Compound & Case & Theory & Closest lead–germanium distance, charge state 0 [Å] & Lead displacement from the lattice site in the 0 charge state [Å] \\
\hline
zinc-blende Ge0.5Si0.5 & point defect Pb(Si) & DFT-HSE06 & 2.59 & 0.05 \\